Relaxed structures from a DFT study of these cases:
- an N vacancy with added H near the interface of pseudomorphic Al0.25Ga0.75N on GaN(0001)
- an N vacancy near the interface of pseudomorphic Al0.25Ga0.75N on GaN(0001)

They can include metastable forms and reference structures, such as a clean host or a free molecule. Learned potentials proposed many of the starting structures, and made any amorphous part.

A periodic cell (Al20Ga140HN159), relaxed in HSE06:
320
Lattice="12.7344 0 0 0 11.0283 0 0 0 25.7721" pbc="T T T"
N 3.177 1.841 0.666
N 6.361 1.843 0.71
N 9.545 1.841 0.663
N 12.729 1.843 0.709
N 1.584 4.597 0.709
N 4.771 4.597 0.71
N 7.951 4.597 0.708
N 11.139 4.597 0.709
N 3.177 7.357 0.711
N 6.361 7.355 0.665
N 9.545 7.358 0.708
N 12.729 7.355 0.665
N 1.588 10.111 0.711
N 4.767 10.111 0.712
N 7.955 10.111 0.708
N 11.135 10.111 0.707
Ga 1.59 0.925 1.336
Ga 4.763 0.925 1.336
Ga 7.957 0.925 1.333
Ga 11.132 0.925 1.332
Ga 3.177 3.673 1.335
Ga 6.36 3.679 1.346
Ga 9.544 3.673 1.332
Ga 12.728 3.679 1.347
Ga 1.581 6.439 1.334
Ga 4.773 6.439 1.334
Ga 7.947 6.439 1.331
Ga 11.141 6.439 1.333
Ga 3.176 9.193 1.349
Ga 6.361 9.188 1.334
Ga 9.545 9.194 1.345
Ga 12.728 9.188 1.335
N 1.582 0.927 3.293
N 4.76 0.927 3.293
N 7.948 0.927 3.289
N 11.13 0.927 3.288
N 3.17 3.679 3.292
N 6.352 3.682 3.298
N 9.538 3.68 3.289
N 12.722 3.682 3.298
N 1.579 6.44 3.29
N 4.763 6.44 3.292
N 7.944 6.442 3.287
N 11.133 6.442 3.289
N 3.171 9.196 3.302
N 6.355 9.195 3.291
N 9.54 9.199 3.296
N 12.724 9.196 3.292
Ga 3.17 1.845 3.938
Ga 6.354 1.843 3.928
Ga 9.54 1.843 3.929
Ga 12.722 1.844 3.929
Ga 1.58 4.602 3.929
Ga 4.759 4.601 3.931
Ga 7.945 4.603 3.923
Ga 11.129 4.603 3.925
Ga 3.17 7.357 3.932
Ga 6.353 7.359 3.93
Ga 9.537 7.36 3.923
Ga 12.725 7.36 3.93
Ga 1.579 10.118 3.933
Ga 4.763 10.116 3.93
Ga 7.946 10.117 3.927
Ga 11.132 10.118 3.929
N 3.164 1.849 5.895
N 6.349 1.846 5.884
N 9.536 1.843 5.882
N 12.718 1.849 5.885
N 1.573 4.605 5.885
N 4.751 4.604 5.888
N 7.936 4.606 5.877
N 11.123 4.607 5.88
N 3.163 7.36 5.889
N 6.347 7.362 5.884
N 9.531 7.367 5.877
N 12.723 7.364 5.884
N 1.576 10.124 5.892
N 4.758 10.119 5.887
N 7.941 10.119 5.883
N 11.129 10.123 5.886
Ga 1.57 0.933 6.535
Ga 4.757 0.928 6.524
Ga 7.941 0.929 6.519
Ga 11.131 0.932 6.529
Ga 3.158 3.688 6.534
Ga 6.345 3.685 6.518
Ga 9.526 3.684 6.506
Ga 12.715 3.687 6.521
Ga 1.573 6.438 6.53
Ga 4.756 6.442 6.523
Ga 7.941 6.444 6.513
Ga 11.124 6.451 6.507
Ga 3.165 9.199 6.526
Ga 6.35 9.2 6.52
Ga 9.535 9.205 6.519
Ga 12.718 9.202 6.524
N 1.562 0.94 8.496
N 4.753 0.929 8.481
N 7.938 0.931 8.474
N 11.133 0.94 8.489
N 3.146 3.69 8.494
N 6.336 3.686 8.474
N 9.512 3.682 8.453
N 12.701 3.695 8.474
N 1.568 6.433 8.489
N 4.752 6.444 8.479
N 7.936 6.448 8.467
N 11.119 6.464 8.454
N 3.162 9.198 8.485
N 6.348 9.202 8.476
N 9.534 9.213 8.476
N 12.716 9.205 8.479
Ga 3.163 1.849 9.12
Ga 6.347 1.848 9.112
Ga 9.532 1.851 9.106
Ga 4.745 4.606 9.114
Ga 7.931 4.609 9.099
Ga 11.097 4.622 9.071
Ga 3.158 7.356 9.12
Ga 6.345 7.363 9.108
Ga 9.527 7.371 9.101
Ga 12.714 7.365 9.108
Ga 1.57 10.125 9.118
Ga 4.757 10.119 9.115
Ga 7.938 10.124 9.111
Ga 11.129 10.129 9.119
Ga 12.711 1.878 9.153
Ga 1.544 4.596 9.151
N 11.034 4.66 10.985
N 3.169 1.845 11.076
N 6.35 1.844 11.071
N 9.537 1.847 11.061
N 12.715 1.906 11.129
N 1.521 4.582 11.126
N 4.739 4.604 11.07
N 7.913 4.614 11.052
N 3.155 7.348 11.081
N 6.342 7.364 11.062
N 9.514 7.387 11.054
N 12.72 7.365 11.063
N 1.573 10.126 11.074
N 4.76 10.116 11.074
N 7.937 10.127 11.069
N 11.136 10.135 11.081
Ga 1.572 0.94 11.71
Ga 4.76 0.925 11.711
Ga 7.949 0.933 11.707
Ga 11.139 0.952 11.716
Ga 3.149 3.681 11.709
Ga 6.339 3.685 11.691
Ga 9.502 3.692 11.677
Ga 1.56 6.422 11.716
Ga 4.758 6.439 11.707
Ga 7.936 6.449 11.696
Ga 11.105 6.47 11.678
Ga 3.166 9.193 11.694
Ga 6.354 9.197 11.707
Ga 9.534 9.216 11.693
Ga 12.722 9.197 11.709
Ga 12.56 3.78 11.843
N 9.517 3.64 13.636
N 6.385 3.672 13.64
N 11.149 6.491 13.637
N 3.197 9.158 13.645
N 9.552 9.209 13.643
N 1.671 0.868 13.669
N 4.76 0.927 13.675
N 8.005 0.937 13.668
N 11.159 0.966 13.69
N 3.254 3.629 13.668
N 1.554 6.395 13.691
N 4.812 6.445 13.672
N 7.924 6.459 13.658
N 0.008 9.141 13.673
N 6.372 9.157 13.669
Ga 11.222 4.554 14.052
Al 3.204 1.824 14.281
Ga 6.383 1.839 14.283
Al 9.564 1.855 14.266
H 0.822 3.19 14.304
Ga 4.826 4.593 14.29
Ga 7.969 4.602 14.275
Ga 3.195 7.335 14.294
Al 12.722 7.33 14.268
Al 6.371 7.355 14.27
Ga 9.544 7.36 14.275
Ga 1.616 10.056 14.293
Ga 4.781 10.1 14.287
Ga 7.963 10.115 14.287
Ga 11.147 10.098 14.288
Ga 0.085 1.688 14.387
Ga 1.75 4.59 14.383
N 11.235 4.542 16.119
N 3.194 1.831 16.177
N 9.565 1.827 16.16
N 6.38 1.868 16.241
N 4.83 4.571 16.248
N 7.952 4.573 16.234
N 0.015 7.343 16.163
N 6.377 7.347 16.166
N 3.199 7.379 16.248
N 9.563 7.373 16.233
N 4.754 10.085 16.245
N 7.999 10.085 16.244
N 11.119 10.078 16.243
N 0.01 1.821 16.305
N 1.608 4.59 16.303
N 1.636 10.072 16.251
Ga 4.786 0.915 16.849
Ga 7.979 0.919 16.843
Al 0.024 3.659 16.825
Al 6.395 3.67 16.843
Ga 9.598 3.67 16.794
Ga 7.965 6.429 16.839
Ga 11.167 6.396 16.794
Ga 0.005 9.168 16.849
Ga 6.379 9.176 16.847
Al 9.559 9.174 16.839
Ga 1.631 0.894 16.88
Ga 11.126 0.899 16.869
Ga 3.224 3.652 16.878
Ga 4.799 6.43 16.852
Ga 1.597 6.451 16.871
Al 3.2 9.179 16.851
N 0.012 3.667 18.722
N 6.382 3.67 18.734
N 3.194 9.182 18.741
N 9.559 9.181 18.732
N 1.641 0.925 18.825
N 4.755 0.931 18.806
N 8.002 0.933 18.801
N 11.114 0.926 18.817
N 3.202 3.628 18.824
N 9.573 3.635 18.77
N 4.818 6.446 18.808
N 7.935 6.445 18.797
N 11.186 6.434 18.77
N 1.57 6.451 18.819
N 0.006 9.144 18.805
N 6.376 9.147 18.804
Ga 0.008 1.839 19.406
Al 3.199 1.828 19.422
Ga 6.379 1.84 19.409
Al 9.559 1.839 19.4
Ga 1.594 4.584 19.407
Ga 4.801 4.587 19.416
Ga 7.973 4.584 19.394
Ga 11.162 4.583 19.398
Al 0.001 7.342 19.402
Al 6.379 7.346 19.407
Ga 9.565 7.346 19.393
Ga 3.196 7.354 19.418
Ga 1.607 10.09 19.418
Ga 4.779 10.099 19.412
Ga 7.976 10.099 19.406
Ga 11.141 10.094 19.413
N 3.191 1.833 21.307
N 9.555 1.839 21.291
N 0.001 7.346 21.293
N 6.374 7.349 21.296
N 0.005 1.872 21.364
N 6.373 1.872 21.366
N 1.565 4.572 21.365
N 4.816 4.574 21.371
N 7.936 4.571 21.356
N 11.181 4.572 21.358
N 3.19 7.386 21.373
N 9.558 7.384 21.355
N 1.628 10.083 21.373
N 4.748 10.087 21.369
N 7.997 10.087 21.364
N 11.114 10.085 21.368
Ga 1.603 0.919 21.972
Ga 4.775 0.919 21.975
Ga 7.973 0.921 21.968
Ga 11.138 0.921 21.966
Al 0.004 3.672 21.969
Ga 3.189 3.665 21.972
Al 6.376 3.673 21.97
Ga 9.557 3.665 21.967
Ga 1.586 6.434 21.968
Ga 4.79 6.435 21.974
Ga 7.959 6.433 21.963
Ga 11.153 6.432 21.968
Ga 0.002 9.175 21.972
Al 3.189 9.187 21.976
Ga 6.373 9.178 21.97
Al 9.554 9.184 21.968
N 1.625 0.938 23.928
N 4.742 0.938 23.93
N 7.994 0.938 23.924
N 11.107 0.938 23.923
N 3.183 3.636 23.928
N 9.551 3.636 23.924
N -0.001 3.676 23.862
N 6.368 3.676 23.863
N 1.556 6.452 23.925
N 4.81 6.453 23.928
N 7.925 6.452 23.922
N 11.176 6.452 23.924
N -0.001 9.149 23.927
N 3.184 9.19 23.868
N 6.367 9.15 23.926
N 9.55 9.188 23.861
Al 3.182 1.838 24.539
Ga 6.368 1.843 24.529
Al 9.55 1.838 24.536
Ga 12.733 1.843 24.528
Ga 1.586 4.592 24.529
Ga 4.78 4.592 24.529
Ga 7.955 4.593 24.528
Ga 11.146 4.592 24.528
Ga 3.182 7.357 24.53
Al 6.367 7.352 24.537
Ga 9.55 7.356 24.527
Al 12.733 7.351 24.538
Ga 1.595 10.106 24.531
Ga 4.771 10.106 24.532
Ga 7.963 10.106 24.527
Ga 11.136 10.106 24.527

A periodic cell (Al20Ga140HN159, charge -1, net moment 1 μB), relaxed in HSE06:
320
Lattice="12.7344 0 0 0 11.0283 0 0 0 25.7721" pbc="T T T"
N 3.179 1.84 0.663
N 6.363 1.842 0.708
N 9.546 1.84 0.66
N 12.73 1.842 0.705
N 1.585 4.596 0.706
N 4.773 4.596 0.707
N 7.953 4.596 0.706
N 11.14 4.596 0.705
N 3.179 7.356 0.708
N 6.363 7.354 0.663
N 9.547 7.356 0.705
N 12.73 7.354 0.662
N 1.589 10.11 0.708
N 4.769 10.11 0.71
N 7.956 10.11 0.706
N 11.136 10.11 0.704
Ga 1.592 0.924 1.333
Ga 4.765 0.924 1.334
Ga 7.959 0.924 1.331
Ga 11.133 0.924 1.329
Ga 3.178 3.672 1.332
Ga 6.361 3.678 1.345
Ga 9.546 3.672 1.33
Ga 12.73 3.678 1.344
Ga 1.582 6.437 1.331
Ga 4.775 6.438 1.332
Ga 7.949 6.438 1.33
Ga 11.143 6.438 1.33
Ga 3.178 9.192 1.347
Ga 6.362 9.187 1.332
Ga 9.546 9.193 1.343
Ga 12.729 9.187 1.331
N 1.583 0.926 3.289
N 4.761 0.926 3.29
N 7.949 0.925 3.286
N 11.131 0.925 3.285
N 3.172 3.679 3.288
N 6.354 3.681 3.295
N 9.539 3.679 3.286
N 12.724 3.681 3.294
N 1.58 6.439 3.287
N 4.765 6.439 3.289
N 7.945 6.44 3.285
N 11.134 6.441 3.286
N 3.172 9.195 3.299
N 6.356 9.194 3.288
N 9.541 9.198 3.293
N 12.725 9.195 3.288
Ga 3.171 1.845 3.938
Ga 6.355 1.842 3.929
Ga 9.54 1.842 3.929
Ga 12.723 1.843 3.929
Ga 1.581 4.601 3.93
Ga 4.76 4.601 3.931
Ga 7.946 4.601 3.924
Ga 11.131 4.601 3.926
Ga 3.171 7.356 3.932
Ga 6.355 7.358 3.931
Ga 9.539 7.359 3.924
Ga 12.726 7.359 3.93
Ga 1.58 10.118 3.933
Ga 4.764 10.116 3.931
Ga 7.947 10.116 3.928
Ga 11.133 10.117 3.929
N 3.164 1.849 5.891
N 6.349 1.846 5.882
N 9.536 1.842 5.879
N 12.718 1.847 5.881
N 1.574 4.604 5.881
N 4.752 4.603 5.885
N 7.937 4.605 5.875
N 11.124 4.605 5.877
N 3.165 7.36 5.886
N 6.348 7.361 5.882
N 9.532 7.364 5.874
N 12.723 7.363 5.88
N 1.576 10.123 5.887
N 4.758 10.119 5.885
N 7.941 10.118 5.88
N 11.129 10.121 5.882
Ga 1.57 0.932 6.538
Ga 4.756 0.929 6.529
Ga 7.941 0.928 6.523
Ga 11.13 0.931 6.531
Ga 3.159 3.687 6.538
Ga 6.345 3.685 6.523
Ga 9.528 3.683 6.511
Ga 12.716 3.685 6.525
Ga 1.574 6.437 6.533
Ga 4.756 6.441 6.526
Ga 7.942 6.443 6.518
Ga 11.126 6.448 6.511
Ga 3.165 9.199 6.529
Ga 6.35 9.2 6.524
Ga 9.535 9.203 6.521
Ga 12.719 9.201 6.526
N 1.562 0.939 8.491
N 4.75 0.931 8.48
N 7.935 0.93 8.473
N 11.13 0.937 8.483
N 3.147 3.691 8.491
N 6.336 3.686 8.475
N 9.514 3.681 8.452
N 12.703 3.692 8.471
N 1.57 6.434 8.485
N 4.753 6.444 8.476
N 7.937 6.446 8.467
N 11.121 6.46 8.452
N 3.161 9.201 8.483
N 6.347 9.202 8.475
N 9.532 9.209 8.473
N 12.717 9.204 8.475
Ga 6.345 1.848 9.12
Ga 9.531 1.849 9.112
Ga 3.158 1.852 9.13
Ga 4.743 4.606 9.123
Ga 7.933 4.606 9.108
Ga 11.102 4.617 9.084
Ga 3.159 7.358 9.124
Ga 6.346 7.363 9.114
Ga 9.53 7.367 9.108
Ga 12.715 7.364 9.114
Ga 1.568 10.127 9.126
Ga 4.755 10.121 9.122
Ga 7.939 10.123 9.118
Ga 11.128 10.126 9.122
Ga 12.709 1.874 9.161
Ga 1.544 4.597 9.162
N 11.039 4.653 10.992
N 6.345 1.845 11.072
N 9.531 1.844 11.059
N 3.16 1.851 11.079
N 12.706 1.895 11.12
N 1.522 4.59 11.122
N 4.737 4.607 11.074
N 7.915 4.611 11.055
N 3.162 7.357 11.075
N 6.344 7.365 11.064
N 9.517 7.379 11.055
N 12.719 7.365 11.06
N 1.57 10.128 11.076
N 4.76 10.123 11.074
N 7.936 10.126 11.07
N 11.131 10.125 11.073
Ga 1.56 0.944 11.73
Ga 4.75 0.934 11.721
Ga 7.944 0.934 11.713
Ga 11.13 0.941 11.728
Ga 3.139 3.69 11.731
Ga 6.336 3.688 11.701
Ga 9.51 3.689 11.691
Ga 1.565 6.432 11.73
Ga 4.757 6.443 11.715
Ga 7.938 6.445 11.702
Ga 11.112 6.46 11.691
Ga 3.164 9.2 11.703
Ga 6.351 9.199 11.713
Ga 9.533 9.207 11.7
Ga 12.719 9.196 11.717
Ga 12.566 3.768 11.892
N 9.519 3.632 13.642
N 6.375 3.68 13.646
N 11.159 6.485 13.643
N 3.204 9.194 13.649
N 9.531 9.18 13.646
N 1.64 0.885 13.68
N 4.742 0.947 13.681
N 7.983 0.935 13.672
N 11.09 0.885 13.682
N 3.231 3.653 13.681
N 1.597 6.491 13.684
N 4.818 6.456 13.675
N 7.921 6.451 13.662
N 0.001 9.146 13.676
N 6.365 9.161 13.674
Ga 11.286 4.515 14.049
Al 3.167 1.849 14.284
Ga 6.368 1.847 14.284
Al 9.557 1.84 14.262
Ga 12.73 1.76 14.339
Ga 1.649 4.634 14.345
Ga 4.802 4.599 14.291
Ga 7.973 4.594 14.275
Al 0.001 7.336 14.265
Ga 9.549 7.338 14.275
Ga 3.209 7.371 14.297
Al 6.374 7.356 14.272
Ga 1.603 10.081 14.292
Ga 4.778 10.122 14.289
Ga 7.96 10.111 14.287
Ga 11.129 10.073 14.29
H 0.735 3.247 14.358
N 11.247 4.533 16.12
N 3.191 1.835 16.185
N 9.563 1.819 16.163
N 6.379 1.869 16.247
N 7.958 4.569 16.238
N 0.022 7.343 16.166
N 6.384 7.348 16.171
N 9.568 7.364 16.238
N 8.001 10.082 16.248
N 0.003 1.801 16.319
N 1.627 4.607 16.323
N 4.839 4.575 16.254
N 3.212 7.391 16.258
N 1.638 10.069 16.255
N 4.759 10.092 16.251
N 11.116 10.064 16.252
Ga 4.78 0.923 16.847
Ga 7.979 0.918 16.84
Al 0.047 3.648 16.804
Al 6.398 3.671 16.84
Ga 9.61 3.663 16.783
Ga 7.97 6.424 16.837
Ga 11.18 6.386 16.784
Ga 0.007 9.166 16.845
Ga 6.379 9.177 16.846
Al 9.56 9.165 16.839
Ga 1.617 0.896 16.866
Ga 11.131 0.891 16.863
Ga 3.221 3.665 16.867
Ga 4.802 6.432 16.851
Ga 1.61 6.452 16.868
Al 3.202 9.186 16.851
N 0.018 3.665 18.72
N 6.387 3.669 18.737
N 3.198 9.185 18.746
N 9.559 9.175 18.736
N 1.645 0.923 18.827
N 4.758 0.932 18.81
N 8.002 0.93 18.804
N 11.111 0.92 18.823
N 3.21 3.627 18.828
N 9.578 3.633 18.769
N 4.823 6.446 18.813
N 7.938 6.443 18.801
N 11.191 6.431 18.77
N 1.575 6.458 18.827
N 0.009 9.144 18.809
N 6.378 9.146 18.808
Ga 0.01 1.836 19.391
Al 3.2 1.829 19.417
Ga 6.381 1.84 19.404
Al 9.561 1.837 19.395
Ga 1.599 4.584 19.392
Ga 4.804 4.585 19.412
Ga 7.98 4.58 19.388
Ga 11.17 4.578 19.387
Al 0.005 7.341 19.398
Al 6.383 7.345 19.405
Ga 9.571 7.341 19.387
Ga 3.2 7.356 19.415
Ga 1.608 10.092 19.413
Ga 4.782 10.101 19.409
Ga 7.978 10.098 19.402
Ga 11.143 10.091 19.409
N 3.193 1.832 21.308
N 9.556 1.838 21.291
N 0.002 7.345 21.294
N 6.377 7.348 21.298
N 0.007 1.87 21.361
N 6.375 1.871 21.367
N 1.568 4.571 21.362
N 4.82 4.574 21.372
N 7.939 4.57 21.356
N 11.184 4.57 21.356
N 3.194 7.386 21.375
N 9.561 7.381 21.356
N 1.63 10.082 21.374
N 4.751 10.086 21.371
N 7.999 10.086 21.365
N 11.116 10.083 21.37
Ga 1.603 0.918 21.965
Ga 4.777 0.919 21.971
Ga 7.975 0.92 21.963
Ga 11.141 0.92 21.958
Al 0.008 3.671 21.961
Ga 3.191 3.665 21.964
Al 6.379 3.672 21.966
Ga 9.561 3.665 21.961
Ga 1.589 6.431 21.961
Ga 4.793 6.434 21.969
Ga 7.962 6.431 21.959
Ga 11.156 6.429 21.962
Ga 0.004 9.174 21.967
Al 3.191 9.186 21.973
Ga 6.375 9.178 21.967
Al 9.557 9.182 21.964
N 1.627 0.937 23.925
N 4.744 0.937 23.929
N 7.996 0.937 23.924
N 11.109 0.937 23.921
N 3.186 3.636 23.925
N 9.553 3.635 23.922
N 0.002 3.674 23.858
N 6.371 3.675 23.862
N 11.178 6.45 23.922
N 1.558 6.452 23.923
N 4.812 6.452 23.928
N 7.927 6.451 23.921
N 0.001 9.148 23.926
N 6.369 9.149 23.926
N 3.186 9.189 23.867
N 9.551 9.186 23.86
Ga 0 1.842 24.523
Al 3.184 1.837 24.535
Ga 6.37 1.842 24.526
Al 9.553 1.837 24.532
Ga 1.589 4.591 24.523
Ga 4.782 4.591 24.525
Ga 7.957 4.591 24.524
Ga 11.149 4.59 24.523
Al 0.001 7.35 24.534
Ga 3.184 7.355 24.526
Al 6.369 7.351 24.534
Ga 9.552 7.354 24.523
Ga 1.597 10.106 24.526
Ga 4.773 10.106 24.529
Ga 7.965 10.105 24.524
Ga 11.139 10.105 24.522

A periodic cell (Al20Ga140HN159, charge +4), relaxed in HSE06:
320
Lattice="12.7344 0 0 0 11.0283 0 0 0 25.7721" pbc="T T T"
N -0.001 1.843 0.73
N 3.182 1.84 0.683
N 6.366 1.841 0.728
N 9.551 1.84 0.684
N 1.587 4.595 0.728
N 4.775 4.595 0.728
N 7.957 4.595 0.728
N 11.144 4.595 0.73
N 3.181 7.355 0.726
N 6.366 7.354 0.682
N 9.552 7.355 0.727
N 12.733 7.352 0.683
N 1.592 10.11 0.726
N 4.773 10.109 0.724
N 7.96 10.108 0.726
N 11.14 10.11 0.727
Ga 1.595 0.923 1.348
Ga 4.769 0.922 1.345
Ga 7.963 0.922 1.345
Ga 11.137 0.923 1.348
Ga 3.182 3.672 1.348
Ga 9.55 3.672 1.349
Ga 1.586 6.437 1.348
Ga 4.779 6.438 1.345
Ga 7.953 6.438 1.345
Ga 11.147 6.437 1.35
Ga -0.001 9.185 1.344
Ga 6.366 9.186 1.345
Ga -0.001 3.678 1.365
Ga 6.366 3.677 1.358
Ga 3.183 9.192 1.357
Ga 9.55 9.191 1.358
N 1.591 0.924 3.309
N 4.773 0.923 3.302
N 7.96 0.923 3.303
N 11.142 0.924 3.309
N -0.001 3.679 3.323
N 3.181 3.678 3.309
N 6.367 3.679 3.311
N 9.552 3.678 3.31
N 1.59 6.435 3.309
N 4.777 6.438 3.302
N 7.956 6.438 3.303
N 11.143 6.435 3.31
N 0 9.191 3.302
N 3.184 9.194 3.309
N 6.367 9.192 3.302
N 9.55 9.194 3.311
Ga 0 1.84 3.932
Ga 3.186 1.84 3.926
Ga 6.367 1.84 3.925
Ga 9.548 1.84 3.927
Ga 1.593 4.599 3.932
Ga 4.776 4.601 3.923
Ga 7.957 4.6 3.924
Ga 11.141 4.598 3.933
Ga 0 7.357 3.927
Ga 3.186 7.356 3.923
Ga 6.367 7.357 3.928
Ga 9.547 7.356 3.925
Ga 1.592 10.111 3.923
Ga 4.777 10.113 3.925
Ga 7.956 10.113 3.925
Ga 11.143 10.111 3.923
N 0 1.845 5.914
N 3.187 1.841 5.891
N 6.367 1.843 5.89
N 9.547 1.842 5.894
N 1.591 4.599 5.913
N 4.778 4.602 5.889
N 7.957 4.602 5.891
N 11.144 4.6 5.915
N 0 7.361 5.894
N 3.188 7.359 5.889
N 6.367 7.358 5.892
N 9.548 7.359 5.891
N 1.593 10.112 5.89
N 4.777 10.114 5.89
N 7.957 10.115 5.89
N 11.142 10.112 5.89
Ga 1.602 0.917 6.495
Ga 4.78 0.921 6.505
Ga 7.954 0.922 6.505
Ga 11.133 0.917 6.496
Ga 0.001 3.681 6.51
Ga 3.196 3.677 6.494
Ga 6.367 3.679 6.503
Ga 9.539 3.677 6.496
Ga 4.778 6.439 6.504
Ga 7.955 6.439 6.503
Ga 1.596 6.451 6.493
Ga 11.14 6.451 6.495
Ga 0 9.2 6.503
Ga 3.188 9.196 6.503
Ga 6.367 9.195 6.506
Ga 9.546 9.198 6.503
N 1.606 0.915 8.473
N 4.779 0.925 8.476
N 7.957 0.926 8.477
N 11.13 0.915 8.475
N 3.2 3.676 8.472
N 6.367 3.679 8.479
N 9.536 3.677 8.478
N 4.778 6.439 8.476
N 7.956 6.439 8.476
N 1.598 6.458 8.47
N 11.139 6.459 8.477
N 0.001 9.203 8.477
N 3.189 9.199 8.479
N 6.368 9.197 8.476
N 9.546 9.202 8.479
N 0 3.683 8.564
Ga 0.001 1.783 9.029
Ga 1.648 4.633 9.025
Ga 11.091 4.633 9.025
Ga 3.195 1.839 9.084
Ga 6.367 1.841 9.09
Ga 9.541 1.837 9.085
Ga 4.788 4.607 9.086
Ga 7.946 4.607 9.085
Ga 0.005 7.371 9.077
Ga 3.199 7.367 9.086
Ga 6.367 7.363 9.087
Ga 9.534 7.37 9.081
Ga 1.599 10.105 9.088
Ga 4.783 10.118 9.09
Ga 7.952 10.119 9.091
Ga 11.138 10.105 9.089
N 0.001 1.819 11.07
N 3.185 1.845 11.062
N 6.368 1.841 11.065
N 9.552 1.844 11.069
Ga 0.004 3.685 11.142
N 1.618 4.619 11.064
N 4.775 4.606 11.065
N 7.959 4.606 11.066
N 11.121 4.622 11.081
N 0.009 7.367 11.056
N 3.188 7.358 11.064
N 6.368 7.361 11.06
N 9.543 7.364 11.059
N 1.593 10.119 11.067
N 4.782 10.121 11.063
N 7.954 10.122 11.066
N 11.146 10.119 11.071
Ga 11.143 6.485 11.637
Ga 1.614 0.918 11.669
Ga 4.782 0.922 11.688
Ga 7.951 0.923 11.688
Ga 11.127 0.919 11.673
Ga 3.204 3.671 11.663
Ga 6.364 3.676 11.658
Ga 9.527 3.671 11.653
Ga 4.784 6.444 11.679
Ga 7.95 6.446 11.677
Ga 1.598 6.463 11.664
Ga 0.005 9.205 11.683
Ga 3.196 9.201 11.66
Ga 6.366 9.196 11.686
Ga 9.54 9.206 11.66
N 3.195 3.637 13.646
N 6.369 3.663 13.624
N 11.177 6.518 13.622
N 3.201 9.206 13.623
N 9.537 9.211 13.626
N 1.635 0.941 13.655
N 4.744 0.946 13.662
N 11.106 0.948 13.667
N 7.995 0.95 13.668
N 9.549 3.647 13.659
N 1.565 6.469 13.652
N 4.809 6.452 13.659
N 7.93 6.45 13.663
N 0.005 9.169 13.665
N 6.368 9.162 13.659
Al 3.203 1.835 14.285
Ga 6.364 1.833 14.282
Al 9.535 1.839 14.278
Ga 4.833 4.608 14.273
Ga 7.9 4.608 14.268
Ga 10.847 4.825 14.264
Al 0.013 7.379 14.277
Ga 3.238 7.409 14.284
Al 6.366 7.367 14.265
Ga 9.499 7.413 14.277
Ga 1.626 10.063 14.285
Ga 4.791 10.123 14.282
Ga 7.943 10.121 14.274
Ga 11.118 10.064 14.287
Ga 0.01 1.455 14.41
Ga 1.953 4.804 14.4
N 11.412 4.6 16.06
N 3.189 1.838 16.169
N 9.541 1.845 16.177
N 0.012 1.873 16.239
N 6.367 1.875 16.242
H 10.848 3.769 16.247
N 1.643 4.601 16.233
N 4.789 4.59 16.222
N 7.862 4.587 16.228
N 6.367 7.348 16.159
N 0.004 7.351 16.161
N 3.188 7.398 16.23
N 9.557 7.367 16.228
N 1.625 10.092 16.233
N 4.748 10.092 16.234
N 7.989 10.068 16.229
N 11.11 10.104 16.237
Ga 1.649 0.897 16.896
Ga 4.773 0.907 16.869
Ga 7.916 0.854 16.869
Ga 11.113 0.914 16.91
Ga 3.238 3.642 16.898
Al 0.163 3.66 16.851
Al 6.288 3.673 16.86
Ga 4.784 6.448 16.867
Ga 1.6 6.488 16.893
Ga 7.935 6.454 16.877
Ga 11.161 6.5 16.887
Ga 0.004 9.195 16.869
Al 3.196 9.196 16.861
Ga 6.357 9.17 16.861
Al 9.548 9.187 16.861
Ga 9.094 3.459 17.058
N 0.009 3.673 18.701
N 6.367 3.675 18.736
N 3.182 9.19 18.737
N 9.553 9.182 18.735
N 1.625 0.934 18.815
N 4.743 0.936 18.807
N 7.992 0.933 18.804
N 11.11 0.937 18.823
N 3.186 3.634 18.818
N 4.806 6.449 18.805
N 7.924 6.45 18.81
N 11.173 6.433 18.794
N 1.561 6.451 18.812
N 12.733 9.147 18.803
N 6.366 9.151 18.802
N 9.521 3.625 18.854
Ga 0.007 1.842 19.444
Al 3.19 1.831 19.445
Ga 6.361 1.841 19.444
Ga 1.593 4.595 19.447
Ga 11.161 4.582 19.427
Al 0.003 7.351 19.437
Ga 3.191 7.366 19.443
Al 6.36 7.357 19.434
Ga 9.544 7.358 19.443
Ga 1.601 10.094 19.445
Ga 4.768 10.103 19.438
Ga 7.962 10.091 19.44
Ga 11.136 10.09 19.445
Al 9.546 1.801 19.477
Ga 4.78 4.598 19.451
Ga 7.91 4.618 19.49
N 3.183 1.836 21.313
N 9.549 1.83 21.33
N 6.366 7.35 21.307
N 12.73 7.347 21.305
N -0.001 1.875 21.374
N 6.367 1.874 21.379
N 1.556 4.574 21.375
N 4.806 4.575 21.382
N 7.92 4.577 21.402
N 11.172 4.567 21.358
N 3.182 7.387 21.378
N 9.551 7.384 21.375
N 1.621 10.087 21.378
N 4.742 10.089 21.375
N 7.991 10.087 21.376
N 11.11 10.087 21.378
Ga 1.6 0.92 22.003
Ga 4.766 0.919 22.003
Ga 7.96 0.916 22.011
Ga 11.139 0.917 22.009
Ga 3.181 3.663 22.004
Al 6.359 3.67 22.012
Ga 9.55 3.663 22.008
Al 12.733 3.673 22
Ga 1.583 6.437 22.001
Ga 4.782 6.438 22.004
Ga 7.947 6.445 22.012
Ga 11.149 6.432 21.999
Ga -0.001 9.176 22.003
Al 3.183 9.189 21.999
Ga 6.364 9.179 22
Al 9.55 9.188 22
N 1.623 0.938 23.942
N 4.739 0.938 23.942
N 7.991 0.937 23.947
N 11.11 0.937 23.946
N 3.18 3.637 23.943
N 9.551 3.637 23.944
N 6.364 3.674 23.888
N 12.731 3.676 23.879
N 11.175 6.449 23.938
N 1.556 6.451 23.94
N 4.808 6.452 23.943
N 7.924 6.454 23.948
N 12.733 9.148 23.942
N 3.182 9.19 23.879
N 6.366 9.15 23.94
N 9.55 9.188 23.88
Ga 0 1.844 24.556
Al 3.182 1.837 24.562
Ga 6.364 1.841 24.557
Al 9.55 1.837 24.563
Ga 1.584 4.592 24.555
Ga 4.777 4.593 24.556
Ga 7.952 4.592 24.556
Ga 11.147 4.591 24.558
Al 12.733 7.35 24.561
Ga 3.182 7.358 24.552
Al 6.365 7.353 24.563
Ga 9.552 7.357 24.555
Ga 1.595 10.106 24.553
Ga 4.769 10.105 24.552
Ga 7.962 10.103 24.554
Ga 11.137 10.104 24.555
